Relaxed structures from a DFT study of interstitial O at the threading edge (a-type) dislocation in GaN (P63mc)

They can include metastable forms and reference structures, such as a clean host or a free molecule. Learned potentials proposed many of the starting structures, and made any amorphous part.

The defect in the dipole's cell (Ga340N340O, charge +2, net moment 2 μB), relaxed in r2SCAN:
681
Lattice="27.1054 0 -0.0001 1.511 27.6512 -0.0001 0 0 10.3674" pbc="T T T"
Ga 16.188 1.615 -0.001
Ga 19.52 1.557 -0.001
Ga 22.86 1.605 -0.001
Ga 12.821 1.768 -0.001
Ga 26.247 1.753 0
Ga 2.556 1.933 -0.001
Ga 9.426 1.944 -0.001
Ga 5.995 2.11 -0.001
Ga 4.131 4.713 0.009
Ga 7.857 4.731 0.01
Ga 27.197 10.043 0
Ga 11.894 10.131 -0.001
Ga 3.005 10.39 -0.001
Ga 8.977 10.433 -0.001
Ga 4.448 13.285 0.001
Ga 7.519 13.306 0.001
Ga 26.983 15.767 -0.001
Ga 12.08 15.866 -0.001
Ga 2.894 15.982 0.001
Ga 9.049 16.024 0
Ga 5.969 16.067 0
Ga 16.724 18.413 0.006
Ga 25.335 18.476 0.006
Ga 13.697 18.607 0.001
Ga 1.273 18.688 0.002
Ga 4.378 18.802 0.001
Ga 7.507 18.822 0
Ga 10.624 18.752 0.001
Ga 15.563 21.295 0.001
Ga 26.511 21.344 0.002
Ga 2.659 21.495 0
Ga 12.335 21.452 -0.001
Ga 21.031 23.709 0.004
Ga 17.528 23.9 0
Ga 24.544 23.921 0.001
Ga 27.949 24.106 -0.001
Ga 19.346 26.5 0.003
Ga 22.718 26.502 0.003
Ga 15.942 26.663 0.002
Ga 26.139 26.668 0.002
Ga 2.443 26.844 0
Ga 12.554 26.84 0
Ga 5.835 26.991 -0.001
N 5.207 7.796 1.933
N 6.785 7.808 1.933
N 17.975 9.812 1.942
N 21.078 9.775 1.942
N 24.174 9.855 1.942
N 14.903 9.955 1.944
N 11.874 10.145 1.944
N 27.214 10.054 1.942
N 3.036 10.379 1.925
N 8.942 10.422 1.926
N 5.988 10.655 1.911
N 19.525 12.552 1.933
N 22.575 12.573 1.933
N 16.504 12.706 1.938
N 25.58 12.777 1.937
N 13.509 12.917 1.942
N 1.434 13.07 1.936
N 10.533 13.139 1.937
N 4.437 13.299 1.931
N 7.526 13.319 1.931
N 21.037 15.272 1.918
N 18.054 15.429 1.93
N 24.014 15.473 1.929
N 15.088 15.687 1.942
N 26.968 15.786 1.94
N 12.09 15.883 1.941
N 2.882 15.995 1.938
N 9.059 16.036 1.939
N 5.969 16.074 1.939
N 19.596 18.091 1.899
N 22.461 18.11 1.899
N 16.707 18.439 1.944
N 25.348 18.498 1.943
N 13.692 18.623 1.943
N 1.277 18.698 1.942
N 4.379 18.805 1.944
N 7.51 18.824 1.944
N 10.626 18.76 1.944
N 18.658 21.14 1.93
N 23.398 21.162 1.93
N 19.521 1.532 1.964
N 16.192 1.588 1.965
N 22.857 1.575 1.965
N 12.819 1.744 1.964
N 26.249 1.724 1.964
N 2.56 1.908 1.966
N 9.422 1.924 1.967
N 5.995 2.086 1.976
N 17.88 4.279 1.958
N 21.165 4.264 1.958
N 24.474 4.335 1.959
N 14.584 4.372 1.96
N 0.733 4.494 1.964
N 11.24 4.535 1.965
N 4.17 4.705 1.978
N 7.816 4.725 1.979
N 19.523 7.008 1.95
N 22.736 7.029 1.951
N 16.319 7.074 1.951
N 25.961 7.143 1.952
N 13.114 7.213 1.953
N 2.101 7.36 1.95
N 9.883 7.413 1.951
N 15.508 21.302 1.952
N 26.564 21.345 1.951
N 12.322 21.449 1.952
N 2.673 21.485 1.952
N 9.116 21.539 1.951
N 5.897 21.553 1.951
N 21.031 23.635 1.987
N 17.527 23.872 1.971
N 24.544 23.888 1.971
N 14.142 24.061 1.961
N 27.951 24.08 1.96
N 4.196 24.224 1.959
N 10.811 24.211 1.959
N 7.507 24.269 1.959
N 19.351 26.461 1.973
N 22.714 26.461 1.973
N 15.944 26.632 1.966
N 26.137 26.632 1.966
N 2.441 26.813 1.963
N 12.556 26.813 1.963
N 5.831 26.967 1.966
N 9.181 26.967 1.966
Ga 17.85 0.676 2.593
Ga 21.192 0.675 2.593
Ga 14.474 0.825 2.593
Ga 24.582 0.821 2.593
Ga 0.885 0.997 2.594
Ga 11.088 1 2.594
Ga 4.307 1.166 2.592
Ga 7.682 1.168 2.592
Ga 16.217 3.438 2.591
Ga 19.52 3.381 2.591
Ga 22.829 3.422 2.591
Ga 12.884 3.584 2.593
Ga 26.182 3.56 2.593
Ga 2.477 3.74 2.601
Ga 9.505 3.759 2.6
Ga 5.995 3.956 2.607
Ga 17.907 6.121 2.59
Ga 21.135 6.105 2.59
Ga 14.685 6.214 2.59
Ga 24.374 6.173 2.59
Ga 0.525 6.325 2.593
Ga 11.453 6.372 2.593
Ga 3.796 6.51 2.605
Ga 8.196 6.533 2.606
Ga 19.518 8.843 2.591
Ga 16.399 8.913 2.592
Ga 22.651 8.863 2.591
Ga 25.758 8.977 2.594
Ga 13.323 9.056 2.594
Ga 1.698 9.187 2.6
Ga 10.294 9.248 2.6
Ga 4.606 9.573 2.607
Ga 7.384 9.591 2.607
Ga 17.976 11.64 2.591
Ga 21.057 11.598 2.591
Ga 24.134 11.682 2.592
Ga 14.944 11.797 2.591
Ga 27.151 11.897 2.591
Ga 11.947 11.999 2.591
Ga 3.005 12.207 2.594
Ga 8.976 12.252 2.594
Ga 5.988 12.423 2.598
Ga 19.506 14.357 2.591
Ga 22.579 14.379 2.591
Ga 16.496 14.534 2.589
Ga 25.584 14.604 2.588
Ga 13.524 14.766 2.589
Ga 1.437 14.903 2.591
Ga 10.531 14.975 2.59
Ga 4.445 15.108 2.594
Ga 7.508 15.13 2.593
Ga 21.036 17.04 2.587
Ga 18.048 17.233 2.59
Ga 24.021 17.276 2.59
Ga 15.129 17.531 2.592
Ga 26.937 17.621 2.593
Ga 12.116 17.721 2.59
Ga 2.86 17.819 2.592
Ga 5.952 17.898 2.591
Ga 9.053 17.862 2.591
Ga 19.823 19.842 2.573
Ga 22.233 19.862 2.572
Ga 16.979 20.264 2.594
Ga 25.084 20.317 2.594
Ga 13.86 20.455 2.587
Ga 28.221 20.522 2.588
Ga 4.307 20.633 2.588
Ga 10.693 20.591 2.587
Ga 7.505 20.655 2.588
Ga 19.173 22.93 2.612
Ga 22.892 22.949 2.611
Ga 15.765 23.128 2.591
Ga 26.315 23.166 2.591
Ga 2.561 23.315 2.588
Ga 12.435 23.282 2.588
Ga 5.865 23.387 2.588
Ga 9.145 23.374 2.588
Ga 21.031 25.554 2.595
Ga 17.603 25.718 2.593
Ga 24.468 25.731 2.593
Ga 14.208 25.897 2.591
Ga 27.883 25.913 2.592
Ga 4.166 26.062 2.59
Ga 7.506 26.11 2.59
Ga 10.838 26.051 2.59
N 17.91 6.128 4.543
N 21.129 6.114 4.543
N 14.706 6.217 4.542
N 24.352 6.181 4.542
N 0.454 6.323 4.542
N 11.528 6.364 4.542
N 3.571 6.492 4.528
N 8.428 6.513 4.528
N 19.516 8.841 4.535
N 16.4 8.905 4.535
N 22.646 8.861 4.535
N 13.338 9.041 4.535
N 25.745 8.967 4.534
N 1.667 9.166 4.534
N 10.328 9.222 4.536
N 4.541 9.538 4.51
N 7.451 9.555 4.51
N 17.967 11.629 4.53
N 21.057 11.592 4.529
N 24.143 11.671 4.529
N 14.936 11.782 4.532
N 27.16 11.881 4.532
N 11.94 11.977 4.534
N 3.005 12.193 4.524
N 8.977 12.236 4.525
N 5.989 12.376 4.515
N 19.499 14.345 4.521
N 22.589 14.367 4.521
N 16.493 14.526 4.527
N 25.59 14.597 4.527
N 13.516 14.746 4.534
N 1.444 14.89 4.529
N 10.522 14.959 4.531
N 4.452 15.086 4.527
N 7.5 15.107 4.527
N 21.038 17.009 4.501
N 18.086 17.245 4.517
N 23.987 17.29 4.518
N 15.15 17.517 4.536
N 26.919 17.611 4.534
N 12.12 17.708 4.536
N 2.855 17.808 4.534
N 5.948 17.888 4.534
N 9.049 17.85 4.535
N 20.24 19.847 4.495
N 21.82 19.859 4.494
N 17.145 20.25 4.543
N 24.923 20.305 4.542
N 13.906 20.45 4.544
N 28.176 20.521 4.543
N 4.293 20.636 4.542
N 10.703 20.591 4.543
N 7.502 20.657 4.542
N 5.862 23.402 4.549
N 9.145 23.388 4.549
N 17.846 0.7 4.559
N 21.196 0.701 4.559
N 14.472 0.85 4.556
N 24.584 0.852 4.556
N 0.887 1.031 4.557
N 11.085 1.029 4.557
N 4.313 1.205 4.563
N 7.676 1.204 4.563
N 19.519 3.398 4.551
N 22.83 3.444 4.551
N 16.216 3.456 4.551
N 12.887 3.603 4.553
N 26.179 3.584 4.553
N 2.473 3.766 4.563
N 9.509 3.78 4.563
N 5.995 4.026 4.579
N 19.215 22.93 4.583
N 22.853 22.95 4.582
N 15.786 23.129 4.558
N 26.295 23.172 4.558
N 2.553 23.332 4.551
N 12.441 23.294 4.552
N 21.032 25.579 4.568
N 17.607 25.737 4.56
N 24.465 25.754 4.559
N 14.209 25.919 4.556
N 27.881 25.941 4.555
N 4.169 26.092 4.555
N 7.506 26.135 4.554
N 10.834 26.078 4.556
Ga 4.881 7.719 5.099
Ga 7.115 7.735 5.101
Ga 16.189 1.615 5.183
Ga 19.52 1.557 5.183
Ga 22.859 1.605 5.183
Ga 12.821 1.767 5.183
Ga 26.246 1.752 5.183
Ga 2.555 1.93 5.184
Ga 9.427 1.942 5.184
Ga 5.995 2.112 5.183
Ga 17.881 4.293 5.18
Ga 21.162 4.28 5.18
Ga 14.592 4.385 5.179
Ga 24.465 4.352 5.179
Ga 0.709 4.503 5.178
Ga 11.264 4.54 5.178
Ga 4.123 4.723 5.188
Ga 7.865 4.742 5.188
Ga 19.521 7.011 5.179
Ga 22.72 7.033 5.179
Ga 16.333 7.074 5.178
Ga 25.911 7.143 5.178
Ga 13.166 7.209 5.177
Ga 1.946 7.35 5.184
Ga 10.043 7.4 5.184
Ga 17.972 9.803 5.181
Ga 21.074 9.767 5.182
Ga 24.166 9.846 5.183
Ga 14.91 9.943 5.181
Ga 27.193 10.044 5.183
Ga 11.897 10.132 5.183
Ga 3.008 10.38 5.181
Ga 8.974 10.422 5.181
Ga 5.99 10.587 5.171
Ga 19.517 12.534 5.183
Ga 22.58 12.556 5.184
Ga 16.495 12.69 5.181
Ga 25.589 12.762 5.182
Ga 13.501 12.897 5.181
Ga 1.443 13.061 5.181
Ga 10.529 13.129 5.182
Ga 4.45 13.275 5.183
Ga 7.517 13.296 5.183
Ga 21.038 15.242 5.186
Ga 18.05 15.414 5.181
Ga 24.021 15.459 5.182
Ga 15.077 15.664 5.182
Ga 26.981 15.769 5.183
Ga 12.08 15.866 5.183
Ga 2.895 15.98 5.184
Ga 9.048 16.021 5.183
Ga 5.969 16.063 5.183
Ga 19.644 18.084 5.186
Ga 22.417 18.103 5.187
Ga 16.727 18.422 5.186
Ga 25.332 18.485 5.187
Ga 13.699 18.608 5.185
Ga 1.271 18.688 5.186
Ga 4.378 18.801 5.184
Ga 7.507 18.821 5.183
Ga 10.624 18.751 5.184
Ga 18.864 21.122 5.241
Ga 23.196 21.146 5.238
Ga 15.571 21.291 5.181
Ga 26.503 21.339 5.182
Ga 2.657 21.493 5.181
Ga 9.117 21.545 5.181
Ga 12.337 21.451 5.181
Ga 5.893 21.561 5.181
Ga 21.031 23.706 5.217
Ga 17.526 23.9 5.198
Ga 24.546 23.92 5.198
Ga 14.143 24.08 5.185
Ga 27.949 24.105 5.186
Ga 4.198 24.245 5.182
Ga 10.808 24.228 5.182
Ga 7.507 24.285 5.182
Ga 19.346 26.498 5.187
Ga 22.718 26.5 5.187
Ga 15.942 26.662 5.186
Ga 26.138 26.667 5.186
Ga 2.442 26.842 5.184
Ga 12.554 26.838 5.184
Ga 5.835 26.991 5.182
Ga 9.176 26.989 5.182
O 21.022 20.86 6.994
N 19.521 1.537 7.148
N 16.189 1.594 7.148
N 22.86 1.581 7.148
N 12.817 1.747 7.148
N 26.251 1.727 7.148
N 17.88 4.281 7.141
N 21.165 4.266 7.141
N 24.475 4.337 7.143
N 14.583 4.374 7.143
N 0.733 4.494 7.147
N 11.24 4.535 7.148
N 19.524 7.009 7.134
N 22.736 7.03 7.135
N 16.319 7.075 7.136
N 25.961 7.144 7.137
N 13.114 7.213 7.138
N 2.103 7.358 7.143
N 9.882 7.411 7.144
N 17.976 9.815 7.126
N 21.078 9.777 7.126
N 24.173 9.857 7.126
N 14.903 9.955 7.128
N 11.873 10.145 7.129
N 27.214 10.053 7.127
N 3.036 10.378 7.112
N 8.941 10.421 7.112
N 5.988 10.658 7.089
N 19.526 12.558 7.118
N 22.574 12.58 7.118
N 16.504 12.706 7.122
N 25.581 12.777 7.121
N 13.508 12.915 7.126
N 1.435 13.068 7.12
N 10.533 13.138 7.121
N 4.436 13.299 7.114
N 7.527 13.32 7.114
N 21.037 15.291 7.105
N 18.051 15.432 7.114
N 24.018 15.476 7.113
N 15.083 15.682 7.125
N 26.973 15.781 7.123
N 12.088 15.881 7.125
N 2.884 15.993 7.122
N 9.059 16.035 7.122
N 5.969 16.073 7.122
N 19.588 18.116 7.1
N 22.47 18.137 7.1
N 16.686 18.434 7.126
N 25.369 18.493 7.125
N 13.681 18.621 7.128
N 1.287 18.697 7.127
N 4.384 18.805 7.127
N 7.51 18.825 7.127
N 10.622 18.76 7.127
N 18.457 21.16 7.138
N 23.593 21.185 7.137
N 15.44 21.311 7.129
N 26.629 21.354 7.128
N 2.694 21.49 7.133
N 9.11 21.541 7.134
N 12.298 21.453 7.133
N 5.902 21.555 7.134
N 14.135 24.067 7.146
N 27.958 24.087 7.145
N 4.199 24.227 7.143
N 10.808 24.214 7.143
N 7.507 24.271 7.142
N 2.443 26.816 7.147
N 12.554 26.817 7.147
N 5.831 26.969 7.149
N 9.18 26.969 7.15
N 2.561 1.911 7.152
N 9.421 1.926 7.152
N 5.995 2.087 7.159
N 4.17 4.708 7.16
N 7.816 4.728 7.16
N 5.213 7.798 7.151
N 6.778 7.809 7.152
N 21.032 23.697 7.183
N 17.518 23.888 7.158
N 24.554 23.905 7.158
N 19.347 26.476 7.157
N 22.718 26.476 7.157
N 15.942 26.639 7.15
N 26.14 26.639 7.15
Ga 17.848 0.684 7.775
Ga 21.194 0.683 7.776
Ga 14.473 0.828 7.776
Ga 24.584 0.826 7.776
Ga 0.887 1 7.777
Ga 11.086 1.003 7.777
Ga 4.307 1.168 7.775
Ga 7.682 1.169 7.775
Ga 16.216 3.441 7.774
Ga 19.52 3.384 7.774
Ga 22.831 3.425 7.774
Ga 12.883 3.586 7.775
Ga 26.184 3.563 7.775
Ga 2.481 3.747 7.78
Ga 9.501 3.765 7.779
Ga 5.995 3.958 7.781
Ga 17.907 6.122 7.773
Ga 21.135 6.106 7.773
Ga 14.684 6.216 7.773
Ga 24.374 6.175 7.773
Ga 0.529 6.326 7.77
Ga 11.449 6.372 7.769
Ga 3.824 6.525 7.772
Ga 8.17 6.547 7.773
Ga 19.519 8.845 7.775
Ga 16.4 8.914 7.775
Ga 22.65 8.865 7.775
Ga 25.758 8.978 7.777
Ga 13.323 9.056 7.776
Ga 1.699 9.185 7.779
Ga 10.293 9.245 7.778
Ga 4.611 9.559 7.761
Ga 7.379 9.576 7.761
Ga 17.977 11.643 7.774
Ga 21.057 11.601 7.774
Ga 24.133 11.685 7.775
Ga 14.944 11.797 7.774
Ga 27.152 11.896 7.774
Ga 11.945 11.998 7.774
Ga 3.007 12.204 7.773
Ga 8.974 12.249 7.773
Ga 5.988 12.421 7.772
Ga 19.509 14.367 7.773
Ga 22.577 14.388 7.773
Ga 16.495 14.535 7.772
Ga 25.584 14.605 7.772
Ga 13.52 14.763 7.773
Ga 1.44 14.9 7.774
Ga 10.529 14.973 7.773
Ga 4.447 15.107 7.776
Ga 7.508 15.129 7.775
Ga 21.036 17.072 7.768
Ga 18.045 17.24 7.766
Ga 24.024 17.284 7.766
Ga 15.117 17.524 7.774
Ga 26.948 17.614 7.775
Ga 12.109 17.719 7.773
Ga 2.866 17.817 7.775
Ga 5.954 17.897 7.774
Ga 9.051 17.861 7.774
Ga 19.709 19.897 7.759
Ga 22.347 19.917 7.759
Ga 16.891 20.265 7.783
Ga 25.171 20.318 7.784
Ga 1.148 20.524 7.772
Ga 13.825 20.456 7.771
Ga 4.317 20.634 7.772
Ga 10.681 20.592 7.771
Ga 7.504 20.655 7.771
Ga 19.182 22.901 7.767
Ga 22.885 22.924 7.768
Ga 15.762 23.128 7.767
Ga 26.319 23.167 7.767
Ga 2.565 23.318 7.77
Ga 12.431 23.284 7.77
Ga 5.866 23.388 7.771
Ga 9.144 23.375 7.771
Ga 21.031 25.575 7.779
Ga 17.603 25.723 7.776
Ga 24.469 25.738 7.776
Ga 14.206 25.901 7.774
Ga 27.885 25.918 7.775
Ga 4.168 26.065 7.774
Ga 7.506 26.112 7.773
Ga 10.837 26.054 7.773
N 17.845 0.702 9.744
N 21.196 0.703 9.743
N 14.471 0.852 9.74
N 24.585 0.854 9.74
N 0.889 1.034 9.741
N 11.083 1.032 9.741
N 4.313 1.206 9.746
N 7.675 1.206 9.746
N 19.519 3.4 9.735
N 22.831 3.445 9.735
N 16.215 3.457 9.735
N 12.885 3.604 9.737
N 26.181 3.586 9.736
N 2.479 3.774 9.745
N 9.503 3.789 9.746
N 17.909 6.128 9.727
N 21.13 6.115 9.727
N 14.701 6.217 9.726
N 24.357 6.182 9.726
N 0.465 6.321 9.723
N 11.515 6.362 9.723
N 3.628 6.5 9.717
N 8.368 6.521 9.717
N 19.516 8.841 9.719
N 16.398 8.905 9.719
N 22.648 8.861 9.718
N 13.332 9.04 9.719
N 25.751 8.966 9.717
N 1.679 9.165 9.717
N 10.317 9.222 9.719
N 4.563 9.557 9.687
N 7.431 9.577 9.687
N 17.966 11.628 9.713
N 21.057 11.591 9.713
N 24.145 11.67 9.713
N 14.935 11.781 9.716
N 27.164 11.879 9.715
N 11.936 11.975 9.718
N 3.011 12.193 9.706
N 8.972 12.237 9.707
N 5.989 12.394 9.694
N 19.498 14.344 9.704
N 22.591 14.365 9.704
N 16.492 14.525 9.711
N 25.592 14.595 9.711
N 13.514 14.744 9.718
N 1.447 14.888 9.713
N 10.52 14.958 9.715
N 4.452 15.091 9.71
N 7.501 15.112 9.71
N 21.038 17.003 9.68
N 18.081 17.243 9.697
N 23.992 17.287 9.697
N 15.146 17.515 9.72
N 26.922 17.609 9.719
N 12.119 17.708 9.721
N 2.856 17.809 9.718
N 5.949 17.89 9.718
N 9.049 17.852 9.719
N 20.241 19.848 9.682
N 21.818 19.86 9.682
N 17.124 20.245 9.741
N 24.943 20.3 9.74
N 13.901 20.45 9.732
N 28.18 20.522 9.731
N 4.294 20.637 9.728
N 10.702 20.591 9.728
N 7.502 20.658 9.727
N 19.214 22.932 9.747
N 22.854 22.953 9.747
N 15.785 23.129 9.74
N 26.295 23.172 9.739
N 2.554 23.333 9.735
N 12.441 23.295 9.735
N 5.862 23.403 9.733
N 9.145 23.388 9.733
N 17.606 25.74 9.746
N 24.465 25.757 9.745
N 14.208 25.921 9.74
N 27.882 25.943 9.74
N 4.169 26.093 9.739
N 7.506 26.136 9.738
N 10.834 26.079 9.74
N 5.995 4.028 9.761
N 21.032 25.586 9.759
Ga 19.643 18.078 10.349
Ga 22.418 18.097 10.35
Ga 17.881 4.293 10.364
Ga 21.162 4.281 10.364
Ga 14.591 4.385 10.363
Ga 24.466 4.352 10.363
Ga 0.711 4.501 10.364
Ga 11.263 4.538 10.364
Ga 19.521 7.011 10.363
Ga 22.722 7.032 10.362
Ga 16.33 7.074 10.362
Ga 25.915 7.143 10.362
Ga 13.162 7.209 10.361
Ga 1.945 7.348 10.364
Ga 10.044 7.399 10.364
Ga 4.798 7.804 10.354
Ga 7.197 7.824 10.354
Ga 17.971 9.802 10.365
Ga 21.075 9.766 10.365
Ga 24.169 9.845 10.366
Ga 14.907 9.942 10.365
Ga 5.99 10.626 10.365
Ga 19.517 12.533 10.366
Ga 22.582 12.555 10.366
Ga 16.494 12.689 10.364
Ga 25.591 12.761 10.365
Ga 13.499 12.896 10.365
Ga 1.444 13.06 10.365
Ga 10.528 13.129 10.366
Ga 21.038 15.237 10.365
Ga 18.049 15.413 10.363
Ga 24.022 15.458 10.363
Ga 15.075 15.662 10.366
Ga 18.835 21.126 10.359
Ga 23.225 21.15 10.359
Ga 9.117 21.546 10.366
Ga 5.893 21.562 10.366
Ga 14.143 24.081 10.366
Ga 4.197 24.246 10.366
Ga 10.809 24.229 10.366
Ga 7.507 24.286 10.366
Ga 9.177 26.989 10.366
